crystal	space group	system	method	remark	result
Sc5Rh2In4	No. 55	r²SCAN geometry, c < a < b setting	PBEsol	-	ρ₀λ product along a (constant mean free path approximation) 30.5 ×10⁻¹⁶ Ω m²; b-axis ρ₀λ figure of merit in the constant-mean-free-path approximation 34.9 ×10⁻¹⁶ Ω m²; ρ₀λ product along c (constant mean free path approximation) 14.4 ×10⁻¹⁶ Ω m²; ρλ product (constant mean free path, from the direction-averaged conductivity) 23.0 ×10⁻¹⁶ Ω m²
LiZrSe2	No. 164	structure optimized with r2SCAN	r²SCAN	the lattice has imaginary phonons at 295 K in one or more functionals	ρ₀λ product along a (constant mean free path approximation) 12.6 ×10⁻¹⁶ Ω m²; ρ₀λ product along c (constant mean free path approximation) 92.1 ×10⁻¹⁶ Ω m²; ρλ product (constant mean free path, from the direction-averaged conductivity) 17.7 ×10⁻¹⁶ Ω m²
Ta	No. 229	structure optimized with r2SCAN	r²SCAN	-	product of bulk resistivity and electron mean free path, ρ₀λ, for constant mean free path 4.33 ×10⁻¹⁶ Ω m²
TiCu3	Pmmn	r2SCAN structure, axes a < c < b	r²SCAN	-	ρ₀λ product along a (constant mean free path approximation) 15.2 ×10⁻¹⁶ Ω m²; b-axis ρ₀λ figure of merit in the constant-mean-free-path approximation 7.63 ×10⁻¹⁶ Ω m²; ρ₀λ product along c (constant mean free path approximation) 17.0 ×10⁻¹⁶ Ω m²; ρλ product (constant mean free path, from the direction-averaged conductivity) 11.7 ×10⁻¹⁶ Ω m²
Ta3Be2	No. 127	structure optimized with r2SCAN	LAK	-	ρ₀λ product along a (constant mean free path approximation) 12.0 ×10⁻¹⁶ Ω m²; ρ₀λ product along c (constant mean free path approximation) 6.67 ×10⁻¹⁶ Ω m²; ρλ product (constant mean free path, from the direction-averaged conductivity) 9.48 ×10⁻¹⁶ Ω m²
BaNi12B6	No. 166	structure optimized with r2SCAN	LAK	-	ρ₀λ product along a (constant mean free path approximation) 14.6 ×10⁻¹⁶ Ω m²; ρ₀λ product along c (constant mean free path approximation) 18.8 ×10⁻¹⁶ Ω m²; ρλ product (constant mean free path, from the direction-averaged conductivity) 15.8 ×10⁻¹⁶ Ω m²
Sc4Rh7Ge6	No. 229	structure optimized with r2SCAN	r2SCAN + SOC	-	product of bulk resistivity and electron mean free path, ρ₀λ, for constant mean free path 21.4 ×10⁻¹⁶ Ω m²
Chevrel-phase YMo6S8	R-3	r2SCAN structure	HSE06	-	ρ₀λ product along a (constant mean free path approximation) 108 ×10⁻¹⁶ Ω m²; ρ₀λ product along c (constant mean free path approximation) 22.6 ×10⁻¹⁶ Ω m²; ρλ product (constant mean free path, from the direction-averaged conductivity) 47.8 ×10⁻¹⁶ Ω m²
HfCu2P2	No. 164	structure optimized with r2SCAN	LAK	-	ρ₀λ product along a (constant mean free path approximation) 60.6 ×10⁻¹⁶ Ω m²; ρ₀λ product along c (constant mean free path approximation) 41.0 ×10⁻¹⁶ Ω m²; ρλ product (constant mean free path, from the direction-averaged conductivity) 52.2 ×10⁻¹⁶ Ω m²
full-Heusler Ni2NbGa	-	structure optimized with r2SCAN	r2SCAN + SOC	the lattice has imaginary phonons at 295 K in one or more functionals	product of bulk resistivity and electron mean free path, ρ₀λ, for constant mean free path 12.5 ×10⁻¹⁶ Ω m²
LiC6	P6/mmm	r2SCAN structure	LAK	-	ρ₀λ product along a (constant mean free path approximation) 9.42 ×10⁻¹⁶ Ω m²; ρ₀λ product along c (constant mean free path approximation) 40.9 ×10⁻¹⁶ Ω m²; ρλ product (constant mean free path, from the direction-averaged conductivity) 12.7 ×10⁻¹⁶ Ω m²
Ba3Rh4Ge16	No. 139	structure optimized with r2SCAN	r²SCAN	-	ρ₀λ product along a (constant mean free path approximation) 18.9 ×10⁻¹⁶ Ω m²; ρ₀λ product along c (constant mean free path approximation) 32.5 ×10⁻¹⁶ Ω m²; ρλ product (constant mean free path, from the direction-averaged conductivity) 21.9 ×10⁻¹⁶ Ω m²
LiIr	P-6m2	-	RPBE	not checked against measurements	ρ₀λ product along a (constant mean free path approximation) 5.48 ×10⁻¹⁶ Ω m²; ρ₀λ product along c (constant mean free path approximation) 943 ×10⁻¹⁶ Ω m²; orientation-averaged ρ₀λ figure of merit in the constant-mean-free-path approximation 8.20 ×10⁻¹⁶ Ω m²
PdCu4	P42/m	r2SCAN structure	HSE06	-	ρ₀λ product along a (constant mean free path approximation) 11.1 ×10⁻¹⁶ Ω m²; ρ₀λ product along c (constant mean free path approximation) 8.81 ×10⁻¹⁶ Ω m²; ρλ product (constant mean free path, from the direction-averaged conductivity) 10.2 ×10⁻¹⁶ Ω m²
Fe3C-type Pt3Si	-	r²SCAN geometry, c < a < b setting	LAK	-	ρ₀λ product along a (constant mean free path approximation) 34.4 ×10⁻¹⁶ Ω m²; b-axis ρ₀λ figure of merit in the constant-mean-free-path approximation 23.5 ×10⁻¹⁶ Ω m²; ρ₀λ product along c (constant mean free path approximation) 29.3 ×10⁻¹⁶ Ω m²; ρλ product (constant mean free path, from the direction-averaged conductivity) 28.3 ×10⁻¹⁶ Ω m²
ReGa3	No. 136	structure optimized with r2SCAN	PBEsol	-	ρ₀λ product along a (constant mean free path approximation) 30.8 ×10⁻¹⁶ Ω m²; ρ₀λ product along c (constant mean free path approximation) 32.5 ×10⁻¹⁶ Ω m²; ρλ product (constant mean free path, from the direction-averaged conductivity) 31.3 ×10⁻¹⁶ Ω m²
Ta5Ge3	No. 140	structure optimized with r2SCAN	HSE06	-	ρ₀λ product along a (constant mean free path approximation) 33.4 ×10⁻¹⁶ Ω m²; ρ₀λ product along c (constant mean free path approximation) 25.5 ×10⁻¹⁶ Ω m²; ρλ product (constant mean free path, from the direction-averaged conductivity) 30.3 ×10⁻¹⁶ Ω m²
tetragonal WSi2	I4/mmm	-	TASK	not checked against measurements	ρ₀λ product along a (constant mean free path approximation) 57.2 ×10⁻¹⁶ Ω m²; ρ₀λ product along c (constant mean free path approximation) 49.4 ×10⁻¹⁶ Ω m²; orientation-averaged ρ₀λ figure of merit in the constant-mean-free-path approximation 54.4 ×10⁻¹⁶ Ω m²
YRh3Si2	No. 191	structure optimized with r2SCAN	PBEsol	-	ρ₀λ product along a (constant mean free path approximation) 38.8 ×10⁻¹⁶ Ω m²; ρ₀λ product along c (constant mean free path approximation) 8.04 ×10⁻¹⁶ Ω m²; ρλ product (constant mean free path, from the direction-averaged conductivity) 17.1 ×10⁻¹⁶ Ω m²
Li2RhAl	No. 216	-	TASK	not checked against measurements	product of bulk resistivity and electron mean free path, ρ₀λ, for constant mean free path 9.75 ×10⁻¹⁶ Ω m²
kingstonite (Rh3S4)	C2/m	r2SCAN structure, axes c < a < b	r²SCAN	-	ρλ product (constant mean free path, from the direction-averaged conductivity) 64.9 ×10⁻¹⁶ Ω m²
NaPt3O4	No. 223	structure optimized with r2SCAN	r2SCAN + SOC	-	product of bulk resistivity and electron mean free path, ρ₀λ, for constant mean free path 23.5 ×10⁻¹⁶ Ω m²
LaNi9Si2	No. 141	structure optimized with r2SCAN	HSE06	-	ρ₀λ product along a (constant mean free path approximation) 25.4 ×10⁻¹⁶ Ω m²; ρ₀λ product along c (constant mean free path approximation) 13.6 ×10⁻¹⁶ Ω m²; ρλ product (constant mean free path, from the direction-averaged conductivity) 19.7 ×10⁻¹⁶ Ω m²
Ba2Cu3P4	No. 72	r²SCAN geometry, c < a < b setting	PBEsol	-	ρ₀λ product along a (constant mean free path approximation) 24.2 ×10⁻¹⁶ Ω m²; b-axis ρ₀λ figure of merit in the constant-mean-free-path approximation 36.5 ×10⁻¹⁶ Ω m²; ρ₀λ product along c (constant mean free path approximation) 28.8 ×10⁻¹⁶ Ω m²; ρλ product (constant mean free path, from the direction-averaged conductivity) 29.0 ×10⁻¹⁶ Ω m²